Task: estimate the vdW-DF3-opt1 result for BiSbOS2 [Ima2].
Answer: average volume per atom 21 Å³ per atom

Q: What does hybrid DFT (HSE06) give for the zinc lead telluride Zn2Pb3Te5 [I-4m2] (lattice fixed to that of Zn2Hg3Te5)?
A: The calculated minimum vertical band gap is 0.423 eV.

Task: estimate the RS-DDH result for In2S3 (indium sulfide) [C2/m] (lattice fixed to that of Sc2S3).
Answer: calculated minimum vertical band gap 1.882 eV
In the lab, unstrained In2S3 (β, I41/amd) shows a smallest direct gap of 2.03 eV (300 K, optical).

Task: estimate the optPBE-vdW result for intermetallic Pt2CuAl [I4/mmm].
Answer: electronic density of states near the Fermi level (within about 0.2 eV) 0.237 states/eV per atom, average band velocity magnitude at EF 9.723 10⁵ m/s and relative energy vs. the P4/mmm polymorph -10.60 meV atom⁻¹

Q: What does rMS-RPBEl give for Ag2CdSiSe4 [I-42m] (+1% [001] uniaxial strain)?
A: The elastic strain energy is 0.212 meV atom⁻¹ and the uniaxial stress (tension positive) is 0.300 GPa.

Q: What does DFT (r2SCAN) give for the calcium iron fluoride CaFeF6 [R-3]?
A: The mean NN distance is 1.888 angstrom and the average of the 6 shortest interatomic distances from the Ca site is 2.263 angstrom.

Task: estimate the hybrid DFT (HSE06) result for LaBrClI [Pm].
Answer: average volume per atom 32 Å³ per atom

Q: What does DFT-PBEsol give for the strontium tin telluride Sr4SnTe5 [I4/mmm] (-0.75% [001] uniaxial strain)?
A: The calculated Eg is 0.8 eV.